formula; space group; system; theory; remark; ΔE_sub [eV]
strontium nickel arsenide (SrNiAs2); C2/c; Ge_As defect (4-fold site), on 1 of 16 sublattice sites; HSE; -; 0.52
Se5Te2Zn7; R3m; Cl_Se defect (site 2 of 5), on 1 of 15 sublattice sites; HSE; doubtful: it includes the strain energy of another functional's geometry; 1.55
GeS5Sc5; C2/m; Se_S defect (site 2 of 3), on 1 of 20 sublattice sites; GGA-PBEsol; -; 0.56
ditantalum silicide (Ta2Si); I4/mcm; Ti_Si defect, on 1 of 8 sublattice sites; r²SCAN+SOC; doubtful: it includes the strain energy of another functional's geometry; 3.26
cesium silver gold telluride (Cs2AgAuTe2); P-6m2; Ba_Cs defect, on 1 of 8 sublattice sites; MACE-MPA-0 (machine-learned potential); -; -0.88
cadmium selenide (CdSe); Fm-3m; Pt_Cd defect, on 1 of 27 sublattice sites; PET-OMat-S (machine-learned potential); -; 0.89
γ′-Co3Ta; -; Sb_Ta defect, on 1 of 8 sublattice sites; optB86b-vdW; doubtful: it includes the strain energy of another functional's geometry; 1.50
bismuth tantalum oxide (Bi4Ta2O11); P-1; S_O defect (site 4 of 11), on 1 of 22 sublattice sites; GGA-PBEsol; -; 2.69
ordered BaAl2Si1.5Ge0.5; C222; Sn_Si defect (5-fold site), on 1 of 9 sublattice sites; SevenNet-0 (machine-learned potential); doubtful: it relaxed to a cell whose proportions differ from the given one's by over 8%; -0.14
niobium zinc silicide (Nb4ZnSi); P4/mcc; Al_Si defect, on 1 of 4 sublattice sites; HSE; -; 1.45
Nb2Fe3Co; R-3m; Ru substituting for Fe, 1 in 12; PET-OMat-S (machine-learned potential); -; 0.08
B2 RuTi; Pm-3m; La_Ti defect, on 1 of 16 sublattice sites; PET-OMat-S (machine-learned potential); -; 3.42
AgAlTe2; I-42d; Mo substituting for Al, 1 in 8; LDA; doubtful: it includes the strain energy of another functional's geometry; 3.58
hafnium titanium vanadium sulfide (Hf2TiV2S10); P-3m1; Fe_V defect, on 1 of 6 sublattice sites; SevenNet-l3i5 (machine-learned potential); doubtful: it includes the strain energy of another functional's geometry; 1.80
ordered ZrS1.5Se0.5; C2/m; Te_Se defect, on 1 of 6 sublattice sites; r²SCAN+rVV10; -; 0.89
indium bismuth telluride (In2Bi2Te5); P-3m1; Pb_In defect, on 1 of 8 sublattice sites; r²SCAN+rVV10; doubtful: it includes the strain energy of another functional's geometry; -0.01